BLYP predicts that a neutral Ni vacancy in Ca2Ni2Zn [Immm] (40-atom cell) has a DOS within ~0.4 eV of EF of 0.552 states/eV per atom.

DFT-r2SCAN gives a Nb dopant on a Sc site (Nb_Sc) in Sc₃Ir₂CoSn₃ [P-62m, #189] (1 in 9) (remark: doubtful) a DOS within ~0.4 eV of EF of 0.349 states/eV per atom, a cell spin magnetic moment of 1.095 μB and a highest spin moment of any atom of 0.706 μB.

DFT-PBEsol gives MnRhTe(110) [F-43m, #216] (10.7 Å film) a mean distance to the closest neighbouring atom of 2.559 Å, a slab thickness between the outermost nuclei of 8.871 Å and a shortest interatomic contact of 2.442 Å.

DFT-r2SCAN predicts that ZrMn₆Ge₆(10-11) [P6/mmm, #191] (11.5 Å film) has a calculated Eg of 0.00 eV.

DFT-r2SCAN predicts that Y₂ZrP₃ [I4/mmm, #139] has a lattice parameter a of 3.919 Å and a c lattice constant of 16.57 Å.

DFT-HSE06 gives Co₂PtTe₆ [P-31m, #162] (remark: doubtful: it includes the strain energy of another functional's geometry) a formation energy from the elements of -0.30 eV per atom.

HISS gives K₂SnBr₄ [C2/m, #12] a calculated smallest direct gap of 3.547 eV.

PET-OMAD-S (machine-learned potential) gives Sc₃CP [Cmcm, #63] a VRH shear modulus G of 76.26 GPa, an E_VRH of 184.5 GPa, a VRH Poisson's ratio of 0.210, a longitudinal wave speed cL in a polycrystal of 7.517 km/s, a shear sound speed (polycrystalline) of 4.557 km/s and a θD from elastic constants of 594.0 K.

DFT-HSE06 gives Tl₂ReCl₂Br₄(001) [C2/m, #12] (11.8 Å film) (remark: not the ground state) a calculated Eg of 2.44 eV.

DFT-r2SCAN gives Ca₃AuSn₃Ge₂(10-10) [P-62m, #189] (19.6 Å film) a DOS within ~0.2 eV of EF of 0.350 states/eV per atom.

r2SCAN+SOC gives the (101) surface of AuAg4 [I4/mmm] (8.5 Å film) (remark: doubtful: it includes the strain energy of another functional's geometry) an E_surf of 1.09 J/m².

DFT-HSE06 predicts that a neutral Sb vacancy (V_Sb) (next to 1 Al and 3 In) in In₃AlSb₄ [C2, #5] (48-atom cell) (remark: doubtful: the step to a band edge, which was taken from another method's bands, may not hold here) has a calculated maximum gap around the Fermi energy of 0.459 eV.